Calculated properties

formula; space group; system; method; remark; result; measured
Hf5Zr3Pt2Cu2; Cm; -; r2SCAN meta-GGA; -; "unit-cell edge length a 9.115 angstrom; lattice constant b 9.125 angstrom; c-axis length 5.995 angstrom; theoretical density 12.12 g/cm^3; ⟨d_NN⟩ 2.837 angstrom; β angle of the conventional unit cell 112.4 °"; -
Sn3Si13; R3m; -; PET-OMat-S (machine-learned potential); without LO-TO splitting; highest phonon wavenumber at q = 0 (without LO–TO splitting) 475 1/cm; -
V4CrFe3; P4/mmm; -; rMS-RPBEl; -; "DOS within ~0.2 eV of E_F 0.878 states/eV per atom; spin polarisation in the vicinity of the Fermi level 49.55 %; highest spin magnetic moment among all atomic sites 1.249 μB"; -
Rh4NiAgAl6; C2/m; -; SOGGA11; -; ΔE_f -0.80 eV atom⁻¹; -
LiNi2; Imma; -; PBEsol+SOC; -; net magnetic moment μ 0.26 Bohr magnetons per atom; -
TiPdPb; F-43m; -; LDA (VWN); -; electron effective mass 0.89 m₀; -
Pb3SnTe4; C2/m; biaxially strained by +1% in the (001) plane, cell otherwise fixed; TASK; -; calculated minimum vertical band gap 1.372 eV; -
Fe2CoPd8; C2/m; -; SevenNet-l3i5 (machine-learned potential); -; ΔE_f -0.03 eV atom⁻¹; -
MgZn4S4Se; Imm2; -; PET-MAD-S 1.6 (machine-learned potential); -; "Hill shear modulus 30.20 GPa; Young's modulus (Voigt–Reuss–Hill average) 79.05 GPa; Poisson's ratio (Voigt–Reuss–Hill average) 0.309; isotropic aggregate V_P 5.264 km/s; transverse acoustic velocity v_T in polycrystalline form 2.769 km/s; θ_D from the mean sound velocity 335.3 K"; -
BeSnPBi; Cc; -; r2SCAN meta-GGA; -; "Hill shear modulus 38.30 GPa; Young's modulus (Voigt–Reuss–Hill average) 94.40 GPa; Poisson's ratio (Voigt–Reuss–Hill average) 0.232; isotropic aggregate V_P 4.218 km/s; transverse acoustic velocity v_T in polycrystalline form 2.491 km/s; θ_D from the mean sound velocity 282.0 K"; -
K2Au2SnTe4; C222; -; PET-MAD-S 1.6 (machine-learned potential); -; cell volume per atom 33.1 Å^3/atom; -
Cs2CdF4; I4/mmm; -; r2SCAN meta-GGA; -; ΔE_f -2.79 eV atom⁻¹; -
CaAs2O4; I4/mmm; -; DFT (PBEsol); -; lowest optical phonon frequency at Γ (imaginary shown as negative) -330.2 1/cm; -
2H-CuGaO2; P63/mmc; +1% uniaxial strain along [0001]; PBEsol+D3(BJ); -; calculated band gap E_g 0.88 eV; unstrained CuGaO2 (phase not stated): optical gap 3.6 eV (direct absorption edge, at F and L points)
AmI3; P63/m; -; DFT (PBEsol); without LO-TO splitting; highest phonon wavenumber at q = 0 (without LO–TO splitting) 109 1/cm; -
Fe2BiSbO8; Immm; -; r2SCAN meta-GGA; -; "DOS within ~0.4 eV of E_F 0.318 states/eV per atom; highest spin magnetic moment among all atomic sites 2.763 μB"; -
Cu3NiTe4; P-43m; on the lattice of Cu3ZnTe4; PBEsol+DMFT; -; "largest lasting magnetic moment of any d shell in the paramagnetic regime 0.155 μB; max. instantaneous d moment 1.041 μB; quasiparticle mass renormalisation 1.196"; -
Fe6GaSi; P-6m2; -; r2SCAN-L; -; "DOS within ~0.2 eV of E_F 0.550 states/eV per atom; spin polarisation in the vicinity of the Fermi level -29.91 %; highest spin magnetic moment among all atomic sites 2.286 μB"; -
FeGe2; P4/mmm; in the ferromagnetic phase; r2SCAN meta-GGA; -; net magnetic moment μ 0.59 Bohr magnetons per atom; -
Cu2SiTe4; I-42m; -; HSE06 hybrid DFT; -; DOS within ~0.2 eV of E_F 0.508 states/eV per atom; -
ZrTl2Ga; I4/mmm; -; r2SCAN meta-GGA; -; "DOS within ~0.2 eV of E_F 0.301 states/eV per atom; average electron speed at the Fermi level 7.705 10⁵ m/s"; -
AuIn4P2; C2/m; same cell size and shape as AuSn4P2; HSE06 hybrid DFT; -; DOS within ~0.2 eV of E_F 0.315 states/eV per atom; -
CuIn4Sb4S; R3m; -; r2SCAN meta-GGA; -; ΔE_f -0.15 eV atom⁻¹; -
Ba4Co4SiGe3; I4mm; biaxial ε_∥ = -1%, (001) plane; N12; -; "DOS within ~0.4 eV of E_F 0.758 states/eV per atom; energy difference ΔE with respect to the unstrained lattice 1.576 meV atom⁻¹; average in-plane stress (tensile positive) -0.911 GPa"; -